At the r2SCAN level, an O atom (bonded to 1 In and 3 Zn; 3.11 Å from the defect) at an O vacancy holding two H (charge +2; as one H on metal and a hydroxyl; the missing O was bonded to 1 Ga and 2 Zn; nearest metals Ga at 1.8 Å, Zn at 2.5 Å, Zn at 2.8 Å, In at 3.1 Å and Ga at 3.7 Å) in low-density amorphous InGaZnO₄ (4.75 g/cm³) (remark: such values missed their lab check; a learned potential made the glass) shows a ¹⁷O C_Q of -2.32 MHz and an electric-field-gradient (EFG) asymmetry η of 0.55.
According to HSE06-D3(BJ)//r2SCAN+rVV10, tetrakis(dimethylamido)hafnium adsorbed on a full inhibitor layer of butyl(dimethylamino)dimethylsilane (bound by SiMe2(nBu)(NMe2) + H* → SiC6H15* + C2H7N; 2.1 per nm²) on a-SiO₂ with a surface OH coverage of 4.1 per nm² (supercell area of 1.45 nm²) (remark: not checked against measurements; one patch of a glass that a learned potential made; the slab has a lower form) has an adsorption energy for molecular (undissociated) adsorption, negative if favorable of -0.91 eV.
At the rev-vdW-DF2 level, Al(CH₃)₂Cl₂* → Al(CH₃)₂Cl* + Cl* on the Al-terminated Al₃Ta(110) surface (remark: this method missed its lab check; an earlier saddle may be higher) shows a transition-state energy relative to the adsorbed reactant of 0.59 eV.
At the scalar-relativistic r2SCAN level, the beryllium–thallium neutral-atom pair in isolation (pair energy minus the sum of the isolated-atom energies, lowest state found) (remark: not checked against measurements; lacks spin-orbit coupling, which matters here) shows an interaction energy at a separation of 2.2 Å of -0.472 eV and an interaction energy at a separation of 2.4 Å of -0.726 eV.
At the LAK on r2SCAN geometries level, an O atom (bonded to 4 In; 2.64 Å from the defect) at interstitial H (charge -1; as a hydroxyl; nearest metals In at 2.4 Å, In at 2.5 Å, Ga at 2.8 Å, In at 2.9 Å and In at 3.0 Å) in non-crystalline In-Ga oxide of metal composition In:Ga = 1:1 (remark: such values missed their lab check; a learned potential made the glass; it may ionize in a larger cell; metals trap two of the electrons, and in HSE06 such forms are almost never as stable as charge +1; includes a lasting rearrangement of the glass) shows a ¹⁷O C_Q of 3.36 MHz.
According to ωB97M-V//r2SCAN+rVV10, dichlorobis(cyclopentadienyl)hafnium adsorbed on a full inhibitor layer of acetylacetone (enol) (bound by Hacac + OH* → C5H7O2* + H2O; 3.3 per nm²) on a-HfO₂ with a surface OH coverage of 6.7 per nm² (supercell area of 1.19 nm²) (remark: not checked against measurements; one patch of a glass that a learned potential made) has an adsorption energy for molecular (undissociated) adsorption, negative if favorable of -0.82 eV.
According to optB88-vdW//rev-vdW-DF2, the reaction Ir(CH2CHCHCH2)(Cp)* + O* → Ir(cyclo[CCHCHCHCH])(CH2CHCHCH2)* + OH* on Ir(111) (remark: this method puts whole depositions too far uphill) has a Δ_rE for separately adsorbed species of -2.65 eV.
At the RPBE level, a 5-atom Ag cluster on TiN(111), with a full layer of O in the places of the next N (lowest form found, unreacted with the surface) (remark: the same calculation in r2SCAN+rVV10 missed its lab check; a cluster changed between flat and heaped in this method; the flat form may be barely stable, or a saddle; an idealized termination; the flat form isn't level) shows an energy released per atom when isolated adatoms aggregate into the cluster (positive if exothermic) of 0.75 eV, a dissociation energy for loss of one atom as an isolated adatom of 1.38 eV, a formation energy per atom with respect to bulk metal of 0.74 eV, an average binding energy per atom of the supported cluster, free-atom reference (positive = bound) of 1.28 eV and a binding energy relative to separate adsorbed clusters of 3 and 2 atoms (positive if bound) of 1.04 eV.
According to r2SCAN+rVV10, wurtzite GaN with Sc on 16.7% of the cation sites ((0001) film at +1% biaxial strain, one quasi-random Ga40Sc8N48 cell) has a (Z*_11 + Z*_22)/2 of Ga, mean, with axis 3 along c of 2.68 e, an average Born effective charge of Ga along the c axis of 2.79 e, a (Z*_11 + Z*_22)/2 of Sc, mean, with axis 3 along c of 2.99 e, an average Born effective charge of Sc along the c axis of 3.33 e, a (Z*_11 + Z*_22)/2 of N, mean, with axis 3 along c of -2.73 e and an average Born effective charge of N along the c axis of -2.88 e.
According to HSE06 on r2SCAN geometries, one Al interstitial in phosphorus-doped silica glass with one P per eight Si (most stable site in each amorphous cell, cell-averaged) (remark: not checked against measurements; the glass is a bond-switching model; charge or spin leaves the guest in some cells) has a transition level ε(0/+1) measured from the VBM of 4.14 eV.
At the transition-state theory with Eckart tunneling on PBE0-D3(BJ)//ωB97X-D3(BJ) level, the gas-phase protolysis Ga(CH3)3 + H2O2 → Ga(CH3)2(OOH) + CH4 (remark: the same calculation in ωB97M-V missed its lab check on rates) shows a common logarithm of the high-pressure limiting rate coefficient in cm³ molecule⁻¹ s⁻¹ at 100 °C of -17.7, a common logarithm of the high-pressure limiting rate coefficient in cm³ molecule⁻¹ s⁻¹ at 200 °C of -16.9, a common logarithm of the high-pressure limiting rate coefficient in cm³ molecule⁻¹ s⁻¹ at 300 °C of -16.3 and a common logarithm of the high-pressure limiting rate coefficient in cm³ molecule⁻¹ s⁻¹ at 400 °C of -15.9.
At the LDA level, wurtzite GaN doped with Si (12.5% of cation sites), charge-compensated by cation vacancies (4.17% of cation sites) (stress-free, Ga₄₀Si₆N₄₈ SQS supercell, one configuration, monodomain) (remark: the same calculation in r2SCAN+rVV10 missed its lab check) shows a d33 of 3.0 pm/V, a d31 of -1.5 pm/V, a d15 of -3.4 pm/V and a d33,f (clamped film, along c) of 2.25 pm/V.
According to a mean-field microkinetic model on rev-vdW-DF2 (worse than guessing on published processes), Ru thermal ALD on Ru(0001) with RuOF₄ as the precursor and (CH₃)₂NNH₂ as the co-reactant (doses: 10 Pa for 2 s then 100 Pa for 10 s, with 5 s purges) (remark: this model missed its lab check; no growth of Ru, with solid RuO2 favoured; that may be false, as this functional puts deposition too far uphill; not yet steady) has a net GPC (Ru, 400 °C) of 0.00 atoms/nm².
At the LAK + Landauer transport level, the carbon-containing Σ75 asymmetric boundary (3 -4 0)/(2 -11 10) (52.2° misorientation) in NiAl (CsCl type) (minimum-energy arrangement found, solute density 3.25 atoms nm⁻²) (remark: the same calculation in r2SCAN missed its lab check on pure metals' clean boundaries; the solute changed the boundary's structure; may not be converged) shows an impurity-induced excess boundary resistance (resistance × area) of 0.098 fΩ m², a specific resistance of 0.876 fΩ m², an average probability that an electron coming from the (3 -4 0) grain is reflected of 47.1 %, an average probability that an electron coming from the (2 -11 10) grain is reflected of 47.7 % and an area-normalised Landauer conductance, G/A of 0.5415 ×10¹⁵ S/m².
According to ωB97M-V//ωB97X-D3(BJ), the gas-phase dissociative ionization e⁻ + EtCp → C5H4⁺ (SMILES [C]1C=CC=C1) + C2H5 + 2 e⁻ (parent molecule: ethylcyclopentadienyl radical) (remark: not checked against measurements) has an E_th (thermochemical, 0 K) of 13.01 eV.
At the r2SCAN level, an In atom (bonded to 6 O; 2.79 Å from the defect) at interstitial H (charge +1; as a hydroxyl; nearest metals Zn at 2.4 Å, Zn at 2.5 Å, Ga at 2.6 Å, In at 2.7 Å and In at 2.8 Å) in amorphous oxide with a metal composition of In:Ga:Zn = 4:2:3 (remark: such values missed their lab check, which had only other elements; a learned potential made the glass) shows a ¹¹⁵In nuclear quadrupole coupling constant (C_Q) of -78 MHz and an electric-field-gradient (EFG) asymmetry η of 0.51.
According to HSE06-D3(BJ)//r2SCAN+rVV10, the reaction Ti* + 4 F* + Hacac(g) → Ti vacancy + TiF3(acac)(g) + HF(g) at a top Ti atom (originally bonded to 4 O and 2 F) on anatase TiO₂(101) covered with 10.3 F per nm² (cell area 1.16 nm²) (remark: r2SCAN+rVV10 missed its lab check on which materials etch) has an overall reaction energy, normalized per atom removed of 3.61 eV.
At the HSE06 on r2SCAN geometries level, an O atom (neighbours Ga at 1.80 Å (which has 3 O), Zn at 1.94 Å (4 O), Zn at 2.01 Å (4 O); 1.85 Å from the defect) at an O vacancy (charge +1; the missing O was bonded to 2 Ga and 1 Zn; nearest metals Ga at 1.6 Å, Ga at 1.9 Å, Zn at 2.1 Å, Zn at 3.8 Å and Ga at 3.8 Å) in amorphous oxide with a metal composition of In:Ga:Zn = 1:3:2 (remark: not checked against measurements; a learned potential made the glass; this form is never the stable one in HSE06) shows an isotropic hyperfine interaction constant of the ¹⁷O nucleus of -48.9 MHz, a smallest-magnitude principal value of the ¹⁷O hyperfine tensor of -35.6 MHz, a ¹⁷O hyperfine coupling A_yy (intermediate-magnitude principal value) of -36.0 MHz and a ¹⁷O hyperfine tensor eigenvalue of greatest magnitude of -74.9 MHz.
At the LAK level, orthorhombic Cd₂Ca (Imma, #74) (r2SCAN-optimized geometry with lattice parameters a < b < c) shows a specific Sharvin conductance, (111) plane of 0.506 ×10¹⁵ S/m².
At the HSE06 (partly with r2SCAN force constants) + T-matrix and Boltzmann transport level, the point defect Te_C in diamond (carbon) (q = -1, S = 1/2, Te relaxed off-site, no electron-phonon scattering, defect density 1e20 cm⁻³, RTA at 300 K) (remark: the same calculation in r2SCAN missed its lab check on dopants that give free carriers; leaves out scattering by the defect's spin or reorientation; from a small supercell, whose images affect the defect strongly) shows a phonon frequency at 50% cumulative lattice thermal conductivity of 4.8 THz and a phonon mean free path at 50% cumulative thermal conductivity of 230 nm.
At the rev-vdW-DF2 level, Al(acetylacetonate)Cl₂/RhAl(110) (Al/Rh-terminated) (acac: acetylacetonate) shows a d_min(Al_ads-Al_surf) of 3.15 Å, a nearest-neighbour C_ads–Rh_surf distance of 2.17 Å, a nearest-neighbour O_ads–Al_surf distance of 1.91 Å, a nearest-neighbour Cl_ads–Rh_surf distance of 2.63 Å, a r_max(C–C), adsorbate-internal bonds of 1.52 Å and a longest Al-O bond length in the adsorbate of 1.81 Å.
At the r2SCAN-D4//ωB97X-D3(BJ) level, gaseous RuHCl (name: chlorohydridoruthenium) (remark: the singlet is spin-contaminated, so the true gap may differ much; a ground state's spin is unsure) shows an E(singlet) − E(quintet) of 0.37 eV.
At the PBEsol on rescaled r2SCAN geometries level, a free-standing 0.72 nm thick (100) film of NiSi2 (Fm-3m) (5 atomic layers, both faces Si-terminated) shows a N(E_F) of 0.343 states/(eV atom).
According to ωB97M-V//ωB97X-D3(BJ), the gas-phase dissociation MoMe2⁻ → MoMe⁻ + CH3 (remark: not checked against measurements; a ground state's spin is unsure) has a ΔE_diss(0 K) of 2.31 eV.